Calculated properties

Compound & System & Method & Remark & a_iso(²⁷Al) [MHz] & Axial part b of the aluminum-27 hyperfine interaction (A∥ = A_iso + 2b) [MHz] \\
\hline
wurtzite aluminum nitride & Al monovacancy paired with Y at the Al position, charge -2, spin 1/2, about Cs symmetry, nucleus: Al with 5 N at 1.86 to 2.23 Å, 1.86 Å from the atom with the most spin & PBEsol on HSE06 geometries & the isotropic part lacks core polarization & -26.3 & 0.55 \\
α-alumina & La at the Al position paired with F at the O position, charge 0, spin 1/2, about C1 symmetry, nucleus: Al with 5 O at 1.78 to 2.07 Å, 2.79 Å from the atom with the most spin & hybrid DFT (HSE06) & this charge is never the stable one; the isotropic part lacks core polarization & 61.6 & 4.97 \\